Calculated properties

1. In5P3As2 [C2, monoclinic]: EV93 average electron effective mass 0.06 m0
2. Sn2GeSiO8 [Imm2, orthorhombic]: r2SCAN average electron effective mass 0.27 m0
3. W2MoS4Te2 [Cm, monoclinic], 2D sheet, 1 layer: r2SCAN+D3(BJ) average electron effective mass 0.54 m0
4. HfSeHBr [R3m, rhombohedral], 2D sheet, 3 layers: HSE06+D3(BJ) (remark: doubtful) average electron effective mass 0.38 m0
5. Sr5N2S2 [C2/m, monoclinic]: PBEsol average electron effective mass 0.28 m0
6. Ga6Te4SeS [Cm, monoclinic]: rev-vdW-DF2 average electron effective mass 0.27 m0
7. Cs2SnPbSe6 [P1, triclinic]: PBEsol average electron effective mass 0.49 m0
8. K2HgCl4 [C2/m, monoclinic]: LDA average electron effective mass 0.44 m0
9. LaGaTeS [Pm]: r2SCAN (remark: doubtful) average electron effective mass 1.96 m0
10. AcFBrI [R3m, rhombohedral], 2D sheet, 2 layers: rVV10 average electron effective mass 0.52 m0
11. RaBiO2I [Cmcm, orthorhombic]: PBEsol average electron effective mass 0.52 m0
12. NbPo2H [R3m, rhombohedral]: MS-B86bl average electron effective mass 0.39 m0